Compound & Symmetry & Case & Functional & Remark & Result \\
\hline
Ti3TaRu4 & P4/mmm & (110) surface, 10.9 Å film & DFT (PBEsol) & - & work function 4.63 eV \\
intermetallic Ti3MnPd4 & P4/mmm & (1 1 0) face, 4.4 Å thick layer & DFT (PBEsol) & doubtful & magnetic moment per atom 0.03 μB per atom \\